{"compound": "the gas-phase reaction InMe2(NCO) → InMe2 + NCO", "method": "a collision-limit estimate on PBE0-D3(BJ)", "remark": "not checked against measurements", "log10 of an upper bound on the high-pressure rate constant in s⁻¹ (200 °C)": -25.7, "log10 of an upper bound on the high-pressure rate constant in s⁻¹ (300 °C)": -17.9, "log10 of an upper bound on the high-pressure rate constant in s⁻¹ (400 °C)": -12.5}
{"compound": "amorphous In-Ga-Zn oxide (In:Ga:Zn = 5:1:3)", "system": "In atom (bonded to 5 O; 3.68 Å from the defect) at an O vacancy (charge 0; the missing O was bonded to 3 In and 1 Zn; nearest metals In at 1.7 Å, In at 1.9 Å, Zn at 2.2 Å, In at 2.7 Å and In at 3.5 Å)", "method": "HSE06 on r2SCAN geometries", "remark": "such values missed their lab check, which had only other elements; a learned potential made the glass", "quadrupole coupling C_Q of ¹¹⁵In [MHz]": -178}
{"compound": "aqueous [Ru(C2H7NO)2(H2O)2]³⁺", "system": "octahedral, doublet, ligand bound by 2 alcohol OH and 2 amine N, protonated at coordinated alcohol O ×2; ligand, in any protonation state: ethanolamine", "method": "ωB97M-V/SMD//B3LYP-D4 with no outer waters", "lowest Wiberg bond order from Ru to the ligand's alcohol OH": 0.28, "highest Wiberg bond order from Ru to the ligand's alcohol OH": 0.42, "lowest Wiberg bond order from Ru to the ligand's amine N": 0.49, "highest Wiberg bond order from Ru to the ligand's amine N": 0.51, "lowest Wiberg bond order from Ru to water": 0.32, "highest Wiberg bond order from Ru to water": 0.40}
{"compound": "amorphous SiO2 film surface with an areal OH density of 4.1/nm²", "system": "bis(acetylacetonato)dicarbonylruthenium adsorbed on a full inhibitor layer of (dimethylamino)trimethylsilane (bound by SiMe3(NMe2) + H* → SiC3H9* + C2H7N; 2.8 per nm²), 1.45 nm² of surface per supercell", "method": "transition-state theory on rev-vdW-DF2//r2SCAN+rVV10", "remark": "not checked against measurements; one patch of a glass that a learned potential made; the slab has a lower form; with estimated vibrations", "Arrhenius activation energy of molecular desorption (250 °C) [eV]": 0.63, "log10 of the rate constant of molecular desorption in s⁻¹ (150 °C)": 11.2, "log10 of the rate constant of molecular desorption in s⁻¹ (250 °C)": 12.6}